| compound | space group | functional | remark | result |
|---|---|---|---|---|
| monoclinic AlScInN3 | P2/m, monoclinic | DFT (PBEsol) | - | volume 11 Å^3/atom |
| tetragonal Ag2Cu2TiS4 | I-42m, tetragonal | r2SCAN+SOC | - | E_f -0.7 eV per atom |
| orthorhombic ordered ZnSe0.25S0.5Te0.25 | Pmm2, orthorhombic | DFT (r2SCAN) | doubtful: it includes the strain energy of another functional's geometry | E_f -0.6 eV per atom |
| rhombohedral Sr2NCl | R-3m, rhombohedral | DFT (PBEsol) | - | lowest ω_opt(Γ) (< 0 if imaginary) 108.0 cm^-1; average κ_L at 300 K 3.773 W/(m·K); in-plane (⊥ c) lattice thermal conductivity at 300 K 4.579 W/(m·K); κ_ph ∥ c at 300 K 2.163 W/(m·K); average κ_L at 300 K (isotopically pure) 3.832 W/(m·K) |